Calculated properties

## elementary step Si3H8* → SiH3SiH2* + SiH3* over the Si termination of TaSi2(10-12) covered by an additional 11.8 Si atoms per nm², lateral cell area: 1.53 nm²
rev-vdW-DF2 results
d_TS(Si–Si) of the breaking bond: 2.59 Å
magnitude of the imaginary vibrational wavenumber at the saddle point, slab kept rigid: 156 cm-1
net adsorbate charge at the transition state from Bader analysis: 0.01 e
change in forward activation energy on including zero-point energy: -0.03 eV

## reaction Si2Cl6* → 2 SiCl3* on Si-terminated PtSi(011) (axes b < a < c) precovered with 15.8 Si per nm², lateral cell area: 1.58 nm²
rev-vdW-DF2 results
remark: the search may have missed a lower arrangement of the layer; DFT didn't follow the whole path
d_TS(Si–Si) of the breaking bond: 2.98 Å
magnitude of the imaginary vibrational wavenumber at the saddle point, slab kept rigid: 68 cm-1
net adsorbate charge at the transition state from Bader analysis: -0.73 e
change in forward activation energy on including zero-point energy: -0.04 eV

## the reaction Si3H8* → SiH3SiH2* + SiH3* on Si-terminated tetragonal MoSi2(112) precovered with 3.6 (Cp) per nm², 1.65 nm² cell
rev-vdW-DF2 results
remark: the barrier may be too high, as the path starts above the reactants' lowest state; the layer rearranges into a higher form than its reference, and a lower one may exist; the search may have missed a lower arrangement of the layer
d_TS(Si–Si) of the breaking bond: 2.57 Å
magnitude of the imaginary vibrational wavenumber at the saddle point, slab kept rigid: 220 cm-1
net adsorbate charge at the transition state from Bader analysis: -0.03 e
change in forward activation energy on including zero-point energy: -0.04 eV